Crystal	System	Functional	Remark	Core-level Si 2p3/2 binding energy (from the vacuum level of the adsorbate-free surface, calibrated to one measured line) [eV]	Core-level Si 2p3/2 binding-energy shift (relative to the substrate's own line) [eV]
clean Si(100)-p(2×2) surface with asymmetric dimers	surface Si atom (bonded to 3 Si, and to I of the adsorbate; 0.5 Å below the adsorbate-free surface's top heavy atom) beside intact adsorbed SiH2I2, adsorbed at an areal density of 0.85/nm²	HSE06 ΔSCF on r²SCAN+rVV10 geometries	its lab check passed, but had no case like this; at best metastable, as a reacted form is lower	105.00	0.71